First-principles data

Q: What does mTASK give for InAuS2 [R-3m] (remark: doubtful)?
A: The directionally averaged hole effective mass (harmonic mean) is 0.619 mₑ.

Task: estimate the GGA-PBEsol result for CdBe2Se3 [Cc].
Answer: directionally averaged hole effective mass (harmonic mean) 0.403 mₑ, polycrystalline shear modulus in the Voigt-Reuss-Hill approximation 34.49 GPa, modulus of elasticity (Hill average) 88.44 GPa, maximum phonon frequency at Γ (simulation cell) 516.9 cm-1, Poisson's ratio (Voigt–Reuss–Hill average) 0.282 and aggregate compressional wave velocity VP 4.727 km s⁻¹

Task: estimate the GGA-PBEsol result for PbZn3Se2Te2 [Cm] (remark: doubtful).
Answer: directionally averaged hole effective mass (harmonic mean) 0.431 mₑ

Task: estimate the DFT-LDA result for MgLiP [R-3m].
Answer: directionally averaged hole effective mass (harmonic mean) 0.421 mₑ

Task: estimate the r2SCAN meta-GGA result for La2CF2 [P-3m1] (remark: doubtful).
Answer: directionally averaged hole effective mass (harmonic mean) 3.534 mₑ

Q: What does vdW-DF3-opt2 give for HgBe2SSe2 [Cmc21]?
A: The directionally averaged hole effective mass (harmonic mean) is 0.409 mₑ.

Task: estimate the r2SCAN meta-GGA result for GaIn3Sc3N7 [R3m].
Answer: directionally averaged hole effective mass (harmonic mean) 0.495 mₑ

Task: estimate the r2SCAN meta-GGA result for TiSn3S4Se4 [P3m1] (remark: doubtful).
Answer: directionally averaged hole effective mass (harmonic mean) 0.534 mₑ

Q: What does optPBE-vdW give for ordered SnZnSe1.5Te0.5 [Cm]?
A: The directionally averaged hole effective mass (harmonic mean) is 0.685 mₑ.

Task: estimate the DFT-LDA result for WPtSrO6 [P312].
Answer: directionally averaged hole effective mass (harmonic mean) 1.509 mₑ, polycrystalline shear modulus in the Voigt-Reuss-Hill approximation 40.11 GPa, modulus of elasticity (Hill average) 107.3 GPa, elastic constant C11 208.8 GPa and elastic constant C12 123.7 GPa

Task: estimate the SCAN+rVV10 result for ordered Cs0.4K0.6Cl0.2I0.8 [Immm].
Answer: directionally averaged hole effective mass (harmonic mean) 1.830 mₑ

Task: estimate the HSE06 hybrid DFT result for PbSnZnBeAs4 [I-4].
Answer: directionally averaged hole effective mass (harmonic mean) 0.092 mₑ and ΔE_mix vs. I-4 BeZnSn2As4 and I-4 BeZnPb2As4 -2.673 meV atom⁻¹

Task: estimate the r2SCAN meta-GGA result for ordered K0.5Na0.5CN [C2/c] (remark: doubtful).
Answer: directionally averaged hole effective mass (harmonic mean) 3.210 mₑ

Q: What does mBJ give for IrAuS2 [R-3m]?
A: The directionally averaged hole effective mass (harmonic mean) is 0.676 mₑ.

Q: What does AM05 give for Rb2PdF2Cl2 [Pmm2] (remark: doubtful)?
A: The directionally averaged hole effective mass (harmonic mean) is 2.333 mₑ.

Q: What does GGA-PBEsol give for GaCu2BSe4 [I-4]?
A: The directionally averaged hole effective mass (harmonic mean) is 0.369 mₑ, the polycrystalline shear modulus in the Voigt-Reuss-Hill approximation is 38.93 GPa, the modulus of elasticity (Hill average) is 101.1 GPa, the elastic constant C11 is 118.3 GPa and the elastic constant C12 is 65.23 GPa.

Task: estimate the r2SCAN-L result for Mg3SeO2 [Cmc21].
Answer: directionally averaged hole effective mass (harmonic mean) 2.013 mₑ

Task: estimate the AM05 result for Ca2PdPtH8 [C2/m].
Answer: directionally averaged hole effective mass (harmonic mean) 0.578 mₑ and ΔE_mix vs. Immm CaPtH4 and Immm CaPdH4 0.202 meV atom⁻¹

Q: What does r2SCAN+rVV10 give for Zn2Be3Se5 [R3m]?
A: The directionally averaged hole effective mass (harmonic mean) is 0.429 mₑ.

Q: What does GGA-PBEsol give for Al6PAs5 [P-4m2]?
A: The directionally averaged hole effective mass (harmonic mean) is 0.251 mₑ, the polycrystalline shear modulus in the Voigt-Reuss-Hill approximation is 40.52 GPa, the modulus of elasticity (Hill average) is 102.9 GPa, the elastic constant C11 is 136.7 GPa and the elastic constant C12 is 30.99 GPa.

Q: What does GGA-PBEsol give for Al2GaBN4 [I-4]?
A: The directionally averaged hole effective mass (harmonic mean) is 0.616 mₑ, the polycrystalline shear modulus in the Voigt-Reuss-Hill approximation is 144.5 GPa, the modulus of elasticity (Hill average) is 358.7 GPa, the elastic constant C11 is 358.1 GPa and the elastic constant C12 is 162.3 GPa.

Task: estimate the N12-SX result for SnPbAg2Cl6 [R3].
Answer: directionally averaged hole effective mass (harmonic mean) 1.230 mₑ

Q: What does TASK give for RbNaZn2P2 [P-3m1]?
A: The directionally averaged hole effective mass (harmonic mean) is 0.263 mₑ.

Task: estimate the EV93 result for ZnCa2O3 [Immm] (remark: doubtful).
Answer: directionally averaged hole effective mass (harmonic mean) 1.230 mₑ

Q: What does r2SCAN+D4 give for In3AlS6 [Cm]?
A: The directionally averaged hole effective mass (harmonic mean) is 0.881 mₑ.

Q: What does AM05 give for B3N2P [Imm2] (remark: doubtful)?
A: The directionally averaged hole effective mass (harmonic mean) is 0.311 mₑ.

Task: estimate the PBEsol+D3(BJ) result for ordered K0.5Rb0.5MgAgTe2 [C222] (remark: doubtful).
Answer: directionally averaged hole effective mass (harmonic mean) 0.781 mₑ

Task: estimate the HSE06 hybrid DFT result for CrSrF6 [P312].
Answer: directionally averaged hole effective mass (harmonic mean) 5.619 mₑ and largest local spin magnetic moment μ_spin 1.734 Bohr magnetons

Task: estimate the PBEsol+D3(BJ) result for ordered Hg0.25Zn0.75S0.75Se0.25 [R3m].
Answer: directionally averaged hole effective mass (harmonic mean) 0.304 mₑ

Q: What does revTPSS give for Na2GeBrCl3 [Amm2]?
A: The directionally averaged hole effective mass (harmonic mean) is 1.643 mₑ.

Q: What does GGA-PBEsol give for ordered Ba2CdSb1.5P0.5 [Cm]?
A: The directionally averaged hole effective mass (harmonic mean) is 0.328 mₑ.

Q: What does GGA-PBEsol give for AlPS2Se2 [P1] (remark: doubtful)?
A: The directionally averaged hole effective mass (harmonic mean) is 0.814 mₑ.